DFT results

formula  symmetry  functional  result
Ti9In3O2 (titanium indium oxide)  C2, #5  r²SCAN  mean Bader charge (Ti) 0.86 e; mean Bader charge (In) -1.54 e; mean Bader charge (O) -1.55 e
intermetallic CaAgZn5  Pnma, #62  r²SCAN  volume 16.7 Å³/atom